Computed values

* CsCl-type OsSi: DFT (LDA) mean density of states in a window of roughly ±0.4 eV centred on EF 0.163 states/eV per atom
* PuH3 (P63/mmc): BLYP (remark: not the ground state) mean density of states in a window of roughly ±0.4 eV centred on EF 1.036 states/eV per atom, spin polarization ratio near the Fermi energy 95.44 %, largest single-site spin moment (m_max) 4.872 μB